Computed values

* free-standing (111) slab of polar orthorhombic (Pca21) ZrO₂ with 5 cation layers, bulk P along [001], H₂O surface density of 3 per 46 Å² on each of the two faces: LDA on r2SCAN+rVV10 geometries (remark: not checked against measurements; includes the effect of the field from its faces' net charge) slab energy in excess of the bulk crystal and free H₂O at 0 K, divided by the total area of both surfaces -0.192 J/m², energy measured from the monoclinic (P21/c) bulk and a reservoir of free H₂O at 0 K -14.8 meV per cation
* vacuum-separated HfO₂ (110) slab containing 2 cation planes and constructed from the tetragonal structure (space group P42/nmc), 3.6 × 3.6 × 5.2 Å cell setting, bare surfaces, lateral lattice parameters relaxed under symmetry constraints, areas from the unrelaxed slab: r2SCAN on r2SCAN+rVV10 geometries (remark: not checked against measurements; the film left that phase as it relaxed, and what it became depends on the search) surface excess energy per unit area relative to the parent crystal, averaged over both sides 2.424 J/m², relative energy ΔE referenced to monoclinic P21/c bulk 2114.8 meV per cation, absolute vacuum-level difference between the two surfaces 0.00 eV
* free-standing (101) slab of polar orthorhombic (Pca21) Hf₀.₅Zr₀.₅O₂ with 8 cation layers, polar axis c, Hf and Zr in alternate planes, at -1.5% biaxial strain, bare, faces named by its polarization as cut: one-shot HSE06 on r2SCAN+rVV10 orbitals and geometries (remark: not checked against measurements; the film left that phase as it relaxed, and what it became depends on the search) surface excess energy per unit area, averaged over both sides and referenced to the equally strained crystal 1.779 J/m², E − E_bulk(monoclinic P21/c, unstrained) 580.4 meV per cation